First-principles data

Q: What does LDA give for a S-for-P substitution in SrCuP (P6$_3$/mmc) (1 in 8) (remark: doubtful: it includes the strain energy of another functional's geometry)?
A: The substitution energy is -0.52 eV.

Task: estimate the WC result for a Zn-for-Ga substitution (site 1 of 3) in ordered Ga$_{0.6}$Al$_{0.4}$As (Cm) (1 in 9) (remark: doubtful: it includes the strain energy of another functional's geometry).
Answer: substitution energy 0.66 eV